When a Σ19(116) boundary in tungsten with boron occupying interstitial position 2 is calculated with r²SCAN (our DFT code, on a learned potential's structure, mesh ang: 32), the average segregation energy per defect is -3.88 eV and the grain boundary energy is 0.77 J/m2. We ran r²SCAN (VASP, on a learned potential's structure, cutoff ev: 450, mesh ang: 32) on a Σ11(113) grain boundary in copper, modeled in a 3-fold cell with carbon in interstice 1 and host atoms replaced by carbon at the large-volume site and phosphorus at the small-volume site and found that its average segregation energy per defect is -0.58 eV. When the S-doped Cu Σ11(113) GB (tight substitutional site) is calculated with r²SCAN (VASP, on a learned potential's structure, cutoff ev: 450, mesh ang: 32), the average segregation energy per defect is -0.24 eV. We ran r²SCAN (VASP, on a learned potential's structure, cutoff ev: 450, mesh ang: 32, semicore: True) on a Σ19(331) Rh grain boundary with S at interstitial site 1 and O at the loose substitutional site and found that its average segregation energy per defect is -1.55 eV. We ran LDA (VASP, on a learned potential's structure, mesh ang: 32) on the O-doped Ir Σ11(113) GB (interstitial site 3) and found that its average segregation energy per defect is -1.07 eV. When the Mo Σ5(310) GB with S inserted into cavity 1 is calculated with r²SCAN (our DFT code, on a learned potential's structure, mesh ang: 32), the average segregation energy per defect is -2.78 eV and the grain boundary energy is -0.97 J/m2. When a Σ11(332) grain boundary in Mo with C in hole 3 and C for its roomy atom and O for its tight atom is calculated with r²SCAN, the average segregation energy per defect is -0.8 eV, the grain boundary energy is 0.3 J/m2, the GB expansion e_GB is 1.49 Å and the RA is 1.663 fΩ m². We ran r²SCAN (our DFT code, on a learned potential's structure, grain ang: 15, mesh ang: 24, relaxed ang: 10) on a Σ9(114) grain boundary in W, second form, with Cl in hole 2 and Cl for its roomy atom and found that its average segregation energy per defect is -2.70 eV. When a Σ5(310) grain boundary in Cu with its tight atom taken out is calculated with r²SCAN, the average segregation energy per defect is -0.452 eV, the grain boundary energy is 1.543 J/m2, the GB expansion e_GB is 0.461 Å and the RA is 0.164 fΩ m². We ran r²SCAN (our DFT code, on a learned potential's structure, mesh ang: 31.5) on a Σ17(410) copper grain boundary with oxygen replacing the host atom at the roomy site and found that its average segregation energy per defect is -0.98 eV. We ran r²SCAN (our DFT code, on a learned potential's structure, mesh ang: 48) on a (11-24) grain boundary in Ru with C in hole 2 and found that its average segregation energy per defect is -1.26 eV. When a Σ11(113) grain boundary in Co with P for its roomy atom is calculated with r²SCAN, the average segregation energy per defect is -0.24 eV, the grain boundary energy is 0.19 J/m2, the GB expansion e_GB is 0.997 Å and the RA is 0.976 fΩ m². We ran r²SCAN (VASP, on a learned potential's structure, grain ang: 16, mesh ang: 32, relaxed ang: 10) on the Ru (10-11) grain boundary with substitutional O at the tight site and found that its average segregation energy per defect is -1.38 eV and its grain boundary energy is -1.06 J/m2. We ran r²SCAN (VASP, on a learned potential's structure, cutoff ev: 450, mesh ang: 32, semicore: True) on a Σ13(510) grain boundary in Mo with vacancies at both the loose site and the tight site and found that its average segregation energy per defect is -3.02 eV and its grain boundary energy is 2.011 J/m2. When a Σ19(116) grain boundary in W with S for its roomy atom is calculated with r²SCAN, the average segregation energy per defect is -3.03 eV and the GB expansion e_GB is 0.972 Å. We ran r²SCAN (VASP, on a learned potential's structure, cutoff ev: 450, grain ang: 13, mesh ang: 32, relaxed ang: 9, semicore: True) on a Σ7(123) grain boundary in Mo, second form, with C in hole 1 and C for its tight atom and found that its average segregation energy per defect is -1.78 eV.